Calculated properties

Within DFT-HSE06, GaZnY2 in #123 is found to have a density of states within about 0.2 eV of the Fermi level of 0.495 states/eV per atom and a mean Fermi velocity of 4.380 10⁵ m/s.
Within rSCAN, In3AsSb2 in #156 is found to have a density of states within about 0.2 eV of the Fermi level of 0.030 states/eV per atom.
Zn3NiMg4 in #123 was studied in DFT-HSE06, where its density of states within about 0.2 eV of the Fermi level equals 0.271 states/eV per atom.
ZnAu4La in #216 (constrained to the LaPt4Zn lattice) was studied in r2SCAN+D3(BJ), where its density of states within about 0.2 eV of the Fermi level equals 0.472 states/eV per atom.
Within DFT-r2SCAN, CuAuIn4 in P4/mmm is found to have a density of states within about 0.2 eV of the Fermi level of 0.321 states/eV per atom, a Drude plasma energy (mean over directions) of 7.448 eV, a Drude plasma energy (in the basal plane) of 7.492 eV, a Drude plasma energy (along c) of 7.361 eV, a resistivity times mean free path, ρλ (mean over directions) of 11.18 10⁻¹⁶ Ω m² and a resistivity times mean free path, ρλ (in the basal plane) of 11.13 10⁻¹⁶ Ω m².
Within DFT-r2SCAN, Ru2MnNb in #123 is found to have a density of states within about 0.2 eV of the Fermi level of 0.501 states/eV per atom, a mean Fermi velocity of 3.824 10⁵ m/s, a spin polarisation near the Fermi level of 59.90 % and a largest spin moment on one atom of 3.792 μB.
Within rMS-RPBEl, W5Nb4 in #164 (remark: doubtful) is found to have a density of states within about 0.2 eV of the Fermi level of 0.528 states/eV per atom.
Within DFT-HSE06, Mo2ZrN in #129 is found to have a density of states within about 0.2 eV of the Fermi level of 0.349 states/eV per atom.